crystal, symmetry, system, experimental value, method, remark, result
rhodium sesquisulfide, -, "(0001) film, approximately 8 Å thick", -, rSCAN, -, electron affinity 5.0 eV
Zn₃S₂Te, R3, -, -, SevenNet-0 (machine-learned potential), -, formation energy -0.6 eV per atom
Al2O3, R3m, "(11-20) surface, 7.6 Å film", -, DFT-PBE, -, ionization potential 6.7 eV
Janus SnSSe, P3m1, -, -, DFT-r2SCAN, -, calculated smallest direct gap 1.635 eV
rubidium hexafluorostannate(IV), P3̄m1, "(101̄0) surface, 5.4 Å thick", -, DFT-PBE, -, ionization potential 7.1 eV
Y₂Te₂S, -, sheet, -, HSE06@PBE, -, calculated widest gap near the Fermi level 1.519 eV; calculated gap between filled and empty levels 1.519 eV
stishovite (SiO2), P42/mnm, -, "formation enthalpy = -874.4 kJ/mol (stishovite, 298 K)", PW91, doubtful: it includes the strain energy of another functional's geometry, formation energy -2.6 eV per atom
zinc-blende BeSe, F-43m, "Cl substituting for Se, 1 in 27", -, SevenNet-l3i5 (machine-learned potential), -, substitution energy -0.6 eV